ScMgPd2 [Fm-3m] was studied in r²SCAN, where its spectral reflectance R(λ) at 450 nm equals 39 %, its spectral reflectance R(λ) at 550 nm equals 46 %, its spectral reflectance R(λ) at 633 nm equals 48 % and its spectral reflectance R(λ) at 650 nm equals 46 %.
V2Co3B2 [Cmmm] was studied in r²SCAN, where its magnetic moment on the vanadium atom equals -0.07 Bohr magnetons.